Within PBE0+SOC, orthorhombic Mg2Zn2S3Te (space group Amm2, no. 38) (-1.2% uniaxial strain parallel to [010]) is found to have a computed band gap of 2.59 eV.
Within r2SCAN meta-GGA, orthorhombic La2AuSi (space group Amm2, no. 38) is found to have a D(E) averaged from about 0.2 eV below to about 0.2 eV above EF of 0.752 states/eV per atom, an average vF of 2.717 10⁵ m/s, a ħω_p (directional average) of 2.722 eV and an orientation-averaged ρλ product of 21.83 10⁻¹⁶ Ω m².
rhombohedral ZnHg3SeTe3 (space group R3m, no. 160) was studied in revTPSS (remark: doubtful: it includes the strain energy of another functional's geometry), where its E_f equals -0.16 eV atom⁻¹.
Within r2SCAN meta-GGA, orthorhombic Na3PSe4 (sodium tetraselenophosphate) (space group Pmn21, no. 31) is found to have a computed band gap of 2.35 eV.
Within r2SCAN meta-GGA, trigonal LaAl2B2 (space group P-3m1, no. 164) (at the lattice parameters of LaAl2C2) is found to have a ρ(300 K) of 16.7 μΩ cm.
Within r2SCAN meta-GGA, orthorhombic CdSnPSb (space group I212121, no. 24) is found to have a shear modulus (VRH average) of 23.84 GPa, a polycrystalline Young's modulus (Hill) of 61.89 GPa, a Voigt-Reuss-Hill Poisson ratio ν_VRH of 0.298, a longitudinal wave velocity of the polycrystalline aggregate of 3.946 km s⁻¹, a S-wave velocity of the polycrystalline material of 2.116 km s⁻¹ and a Debye temperature (elastic) of 226.6 K.
SnSi2Ge (space group Cm) was studied in DFT (PBEsol), where its atomic volume equals 23.9 Å3/atom.
tetragonal Ca8Zn3Ag (space group P422, no. 89) was studied in N12, where its atomic volume equals 30.3 Å3/atom.
Within rVV10, MnCoS2 (space group P-4m2) is found to have an E_f of -0.59 eV atom⁻¹.
SrAgZnGa (space group R3m) was studied in r2SCAN meta-GGA, where its D(E) averaged from about 0.2 eV below to about 0.2 eV above EF equals 0.449 states/eV per atom, its average vF equals 6.098 10⁵ m/s, its ħω_p (directional average) equals 4.974 eV, its free-carrier plasma energy in the ab plane equals 5.734 eV, its orientation-averaged ρλ product equals 15.67 10⁻¹⁶ Ω m² and its ρλ figure of merit for basal-plane transport equals 12.15 10⁻¹⁶ Ω m².
Within DFT (PBEsol), CdHg2SnTe4 (space group I-4) (remark: doubtful: the cell is unstable against strain in DFT) is found to have an elastic tensor component C11 of 42.28 GPa, an elastic tensor component C12 of 35.00 GPa, an elastic tensor component C13 of 34.03 GPa, an elastic tensor component C33 of 44.02 GPa and an elastic tensor component C44 of -14.02 GPa.
tetragonal SrMgRh2N2 (space group P4/mmm, no. 123) was studied in SG4, where its D(E) averaged from about 0.2 eV below to about 0.2 eV above EF equals 0.466 states/eV per atom.